Calculated properties

DFT-r2SCAN run on initially bare Mo(100), then modified (added Cl: 10.1 per nm²), recoil ejection of Cl from the surface, kick along the outward normal to the Cl atom, which has 2 Cl-Mo bonds to the surface and is outermost, 0.79 nm² cell at 0 K finished: mean Cl–Mo anchoring bond length, pre-kick = 2.44 angstrom, q_Bader of the kicked Cl (before the kick) = -0.50 e, average QTAIM charge of the Mo atoms directly bonded to it before the impulse = 0.45 e